DFT results

- FeBO3(0001)/Na2Se(111) junction: r2SCAN+rVV10 with HSE06 band edges VBO (FeBO3 − Na2Se) -2.29 eV, CBO (FeBO3 − Na2Se) -1.51 eV
- Fm-3m YSe(100) on P-3m1 Rb2PtC2(10-10): r2SCAN+rVV10 shortest interfacial contact distance 3.41 Å, interface dipole potential step ΔV 0.920 eV
- MnPS3(001) on top of cubic C(100): r2SCAN+rVV10 shortest interfacial contact distance 3.24 Å
- Cs2P3(111)/ScNiSb(100) junction: r2SCAN+rVV10 with HSE06 band edges VBO (Cs2P3 − ScNiSb) -0.429 eV, CBO (Cs2P3 − ScNiSb) 0.599 eV
- NiMnSb(110)/Zn2SnO4(010) [spinel (110)] stack: r2SCAN+rVV10 with HSE06 band edges (remark: this method failed a lab check: a barrier's change between two metals on one substrate) Schottky barrier height for electrons 0.175 eV, Schottky barrier height for holes 2.64 eV
- Ni3Si(110) on top of Mo3Ge(100), fit 3: r2SCAN+rVV10 interfacial work of separation 4.73 J/m², shortest interfacial contact distance 2.24 Å, contact potential difference Φ(Ni3Si) − Φ(Mo3Ge) 0.579 eV
- junction between GaSb and In0.3125Al0.6875As0.5625Sb0.4375 on GaSb(001): HSE06 with spin–orbit coupling CBO (In0.3125Al0.6875As0.5625Sb0.4375 − GaSb) 0.0700 eV, VBO (GaSb − In0.3125Al0.6875As0.5625Sb0.4375) 0.526 eV, theoretical bandgap of GaSb 0.589 eV, theoretical bandgap of In0.3125Al0.6875As0.5625Sb0.4375 1.19 eV
- junction between β-(AlxGa1−x)2O3 (x = 0.125) and β-Al0.25In0.5Ga1.25O3 on β-Al0.75In0.5Ga0.75O3(010): a dielectric-dependent hybrid with spin–orbit coupling (remark: this method failed a lab check: barrier for holes) VBO (β-Al0.25Ga1.75O3 − β-Al0.25In0.5Ga1.25O3) -0.0652 eV
- BaSe3(001) on top of BaS(100): r2SCAN+rVV10 interfacial work of separation 0.377 J/m², shortest interfacial contact distance 2.31 Å, interface dipole potential step ΔV 1.40 eV
- ScNiBi(110)/cubic GeTe(100) junction: r2SCAN+rVV10 with HSE06 band edges VBO (ScNiBi − GeTe) -0.0392 eV, CBO (ScNiBi − GeTe) -0.116 eV
- CuAl(001) on top of NaYS2(10-14): r2SCAN+rVV10 (remark: this method failed a lab check: work of separation) interfacial work of separation 0.985 J/m²
- YB12(110) on top of HfSi2(010), fit 4: r2SCAN+rVV10 interfacial work of separation 3.31 J/m², shortest interfacial contact distance 2.24 Å, contact potential difference Φ(YB12) − Φ(HfSi2) 1.05 eV
- CdTe(110)/ZrSe2(0001) junction: r2SCAN+rVV10 with HSE06 band edges VBO (CdTe − ZrSe2) 0.374 eV, CBO (CdTe − ZrSe2) 0.819 eV
- Pt(100) on top of Lu2O3(100): r2SCAN+rVV10 (remark: this method failed a lab check: work of separation) interfacial work of separation 1.70 J/m²
- P63/mmc WSe2(0001) on P42/m La2Pd2O5(100): r2SCAN+rVV10 with HSE06 band edges VBO (WSe2 − La2Pd2O5) 0.535 eV, CBO (WSe2 − La2Pd2O5) -0.910 eV
- InGaAs2(100) [zincblende (110)] on top of CsAuCl3(112): r2SCAN+rVV10 interfacial work of separation 0.848 J/m², shortest interfacial contact distance 2.24 Å, interface dipole potential step ΔV -0.359 eV
- MoSeS on SnSe2: r2SCAN+rVV10 with HSE06 band edges (remark: this method failed a lab check: barrier for holes) VBO (SnSe2 − MoSeS) -0.227 eV
- ZrSe3 on MoSi2N4: r2SCAN+rVV10 with HSE06 band edges CBO (ZrSe3 − MoSi2N4) -0.975 eV
- amorphous Al0.8Ga0.2O1.09N0.27 on GaN: r2SCAN with hybrid band edges (remark: a learned potential made the glass) VBO (GaN − Al0.8Ga0.2O1.09N0.27) 0.241 eV
- AlSiP (space group P3m1, No. 156): r²SCAN E_form -0.4 eV atom⁻¹
- CaWO4(112) (scheelite type) covered by Cr(110): r2SCAN+rVV10 (remark: this method failed a lab check: a work of adhesion's change between two substrates) interfacial work of separation 1.26 J/m², W_adh (upper limit 2 × metal surface energy) 1.26 J/m², wetting angle 127 °
- Fm-3m NdS(100) on R-3m RbLuSe2(11-20), fit 2: r2SCAN+rVV10 shortest interfacial contact distance 2.85 Å, interface dipole potential step ΔV -0.0549 eV
- NiB(010) on top of BaS(100): r2SCAN+rVV10 shortest interfacial contact distance 2.88 Å, interface dipole potential step ΔV 2.12 eV
- SrNb2O6(010)/Li2S(110) junction: r2SCAN+rVV10 with HSE06 band edges VBO (SrNb2O6 − Li2S) -1.76 eV, CBO (SrNb2O6 − Li2S) -1.57 eV